Calculated properties

- alpha-Al2O3 [R-3c], C on Al's site next to La on Al's site, charge +2, C1 symmetry, local vibrational mode: the 2nd highest of 3: PBEsol at r2SCAN's lattice (remark: its lab check passed, but had no case like this) harmonic wavenumber 1393 cm-1
- hydroxylated (101) face of α-cristobalite SiO<sub>2</sub> with 4.9 OH nm⁻² present as single silanols, band of the rock of CH3 bonded to C (mixed with the C-C stretch of CH3 bonded to C; rock of CH2 bonded to C and N; the 2nd highest in wavenumber of 7 such; 6 modes per cell) at the reacting site after the step O-H* + Hf(NEt2)4 → O-Hf(NEt2)3* + HNEt2, slab model with a cell area of 1.6 nm²: PBEsol (remark: such values missed their lab check in r2SCAN+rVV10; the product may have lower forms) harmonic wavenumber (intensity-weighted mean) 1064 cm-1
- β-Si3N4(0001) with 6.0 NH2 and 6.0 NH per nm², band of the Hf-N stretch of N bonded to two C and Hf (mixed with the rock of CH3 bonded to N; one mode per cell) at the reacting site before the step N-Hf(NH2)(NMe2)2* + NH3 → N-Hf(NH2)2(NMe2)* + HNMe2 (earlier: Hf(NMe2)4 binds at N-H and loses NMe2 as HNMe2, then NH3 replaces the grafted group's NMe2 with NH2, releasing HNMe2), 1.5 nm² cell: r2SCAN+rVV10 (remark: such values missed their lab check in r2SCAN+rVV10) harmonic wavenumber 527 cm-1, harmonic wavenumber with D in place of H 460 cm-1
- OH-terminated amorphous InGaZnO<sub>4</sub> (6.9 OH nm⁻²), loss peak (mostly the Si-H stretch of SiH2 bonded to N and O; the higher in wavenumber of 2 such) in the infrared difference spectrum (after less before, reacting groups only, field normal to the surface, 20 cm-1 line width) of the step O-SiH2(NHtBu)* + H2O → O-SiH2(OH)* + tBuNH2 (earlier: SiH2(NHtBu)2 binds at O-H and loses NHtBu as tBuNH2), slab model with a cell area of 1.2 nm²: r2SCAN+rVV10 (remark: such values missed their lab check in r2SCAN+rVV10; one small patch, and a learned potential made the glass; the product may have lower forms) harmonic wavenumber 2243 cm-1
- OH-terminated amorphous HfO<sub>2</sub> (6.7 OH nm⁻²), band of the O-H stretch of OH bonded to two Hf (one mode per cell) at the reacting site before the step O-H* + SiMe3(NMe2) → O-SiMe3* + HNMe2, slab model with a cell area of 1.2 nm²: rev-vdW-DF2 (remark: such values missed their lab check in r2SCAN+rVV10; one small patch, and a learned potential made the glass) harmonic wavenumber 3724 cm-1
- Si(100)-(2×1), with one H on each dimer atom, band of the C-C stretch of CH3 bonded to C (mixed with the C-C stretch of CH bonded to two C; the higher in wavenumber of 2 such; 2 modes per cell) at the reacting site after the step Si-H* + Ir(acac)3 → Si-Ir(acac)2* + Hacac, 1.2 nm² cell: r2SCAN+rVV10 (remark: the product may have lower forms) harmonic wavenumber (intensity-weighted mean) 1291 cm-1, harmonic wavenumber with D in place of H 1309 cm-1
- zinc-blende SiGe, vacancy-O pair (v<sub>Ge</sub>–O<sub>i</sub>), an ordered alloy, charge 0, C2v symmetry, local vibrational mode: the 2nd highest of 5, mostly of atoms other than the defect's O: r²SCAN harmonic wavenumber 535 cm-1, harmonic wavenumber (64-site cell, one k-point) 539 cm-1, harmonic wavenumber (¹⁸O in place of ¹⁶O at the defect's O) 533 cm-1
- bare Rh(111) surface, band of the skeletal bend at CH bonded to two C and Rh (mixed with the antisymmetric Rh-C stretch of CH bonded to two C and Rh; Rh-C stretch of CH bonded to two C and Rh; the 3rd highest in wavenumber of 3 such; one mode per cell) at the reacting site after the step RuCp2 → Ru(C5H5)* + C5H5*, slab model with a cell area of 1.0 nm²: r2SCAN+rVV10 (remark: such values missed their lab check in r2SCAN+rVV10; the product may have lower forms) harmonic wavenumber 400 cm-1, harmonic wavenumber with D in place of H 384 cm-1